DFT results

compound; symmetry; case; method; remark; result
Y2TiAu6; P6/mmm; -; DFT (PBEsol); -; "spin polarisation near the Fermi level -0.51 %; largest spin moment on one atom 0.528 μB"
Co6AlGaSi4; P6/mmm; -; HISS; doubtful; spin polarisation near the Fermi level 5.38 %
Hf3FeIr2; P4/mmm; -; r2SCAN meta-GGA; -; "spin polarisation near the Fermi level 28.75 %; largest spin moment on one atom 1.686 μB"
Fe3Pt2Pd5; P4/mmm; -; r2SCAN meta-GGA; -; "spin polarisation near the Fermi level -48.00 %; largest spin moment on one atom 3.270 μB"
Sr2HfMoO6; Fm-3m; lattice fixed to that of Ba2HfMoO6; DFT (PBEsol); -; "spin polarisation near the Fermi level 45.57 %; largest spin moment on one atom 0.933 μB"
RbTlRuF6; F-43m; lattice fixed to that of KTlRuF6; r2SCAN meta-GGA; -; "spin polarisation near the Fermi level -100 %; largest spin moment on one atom 1.541 μB"
La3MnSb5; P63/mcm; lattice fixed to that of La3TiSb5; r2SCAN meta-GGA; -; "spin polarisation near the Fermi level 29.48 %; largest spin moment on one atom 3.791 μB"
Ti2WPt3; P3m1; pressurized to 6 GPa; DFT (PBEsol); -; "spin polarisation near the Fermi level -0.35 %; largest spin moment on one atom 0.190 μB"